Simulation summary

With PBE0@PBE, we obtain for HfSnO4 [P-4m2] a calculated band-gap energy of 4.09 eV. With HSE03, we obtain for a freestanding sheet of ZrSnS<sub>2</sub>Se<sub>2</sub> (uniaxial strain of -1% parallel to the shortest primitive vector) (remark: doubtful: so small a gap may close between the k-points) a calculated band-gap energy of 0.07 eV. With GW (G0W0@PBEsol), we obtain for Sc<sub>2</sub>InAlN<sub>4</sub> [No. 123] a calculated band-gap energy of 1.92 eV. With GGA-PBE, we obtain for Cu<sub>2</sub>InGaSe<sub>4</sub> [No. 82] (+3% biaxial strain in (100), no Poisson relaxation) a calculated band-gap energy of 0.00 eV. With HSE06@PBE, we obtain for AlB<sub>5</sub>N<sub>6</sub> [No. 187] a calculated band-gap energy of 4.12 eV. Calculations on Si<sub>7</sub>Ge [No. 215] ((001)-plane biaxial strain: -2.4%) with LDA+SOC (remark: doubtful: the gap is so narrow that the bands may be crossed or inverted) yield a calculated band-gap energy of 0.08 eV. With HSE06@PBE, we obtain for HfGeO4 [Cmmm] (+2% biaxial strain in the (001) plane) a calculated band-gap energy of 3.47 eV. Calculations on TaHf<sub>3</sub>Se<sub>2</sub>Te<sub>6</sub> [No. 156] with LDA yield a calculated band-gap energy of 0.00 eV.